First-principles data

compound; symmetry; method; result
TiTa5Pt2; P-4m2; EAM (force field); "VRH shear modulus G 45.94 GPa; Hill-averaged Young's modulus 126.2 GPa; C11 288.8 GPa; C12 105.7 GPa; C13 106.2 GPa; C33 286.7 GPa"
Rb₂PdH₆; Fm3̄m; LDA; "VRH shear modulus G 7.80 GPa; Hill-averaged Young's modulus 20.48 GPa; C11 28.02 GPa; C12 13.37 GPa; C44 8.13 GPa"